- cesium platinum oxide (Cs3PtO4) (space group No. 139), (1 0 0) face, 16.8 Å slab: DFT (r2SCAN) surface energy 0.4 J m-2
- 15R-SiC (space group No. 160), S_C defect (site 2 of 5), 1/35 substitution: MACE-MPA-0+D3(BJ) (machine-learned potential) ΔE_sub 1.4 eV